[r2SCAN+rVV10] short-circuited Pt(111)/wurtzite Al0.67Sc0.33N(0001)/Pt(111) capacitor, 8 cation planes thick, ordered alloy with zigzag chains of the rarer cation, fcc Pt strained to fit the film, abrupt single-domain model, with 1/3 N removed and 1/3 O added for each outermost cation at its top interface, polarized away from the top interface, at the interface that the polarization points away from (remark: not checked against measurements): N(film)–Pt(electrode) contacts per unit interface area = 7.2 per nm², minimum distance between N in the film and Pt in the electrode = 2.11 Å, interatomic distance averaged over N(film)···Pt(electrode) contacts = 2.11 Å, Sc(film)–Pt(electrode) contacts per unit interface area = 14.5 per nm², minimum distance between Sc in the film and Pt in the electrode = 2.67 Å, interatomic distance averaged over Sc(film)···Pt(electrode) contacts = 3.31 Å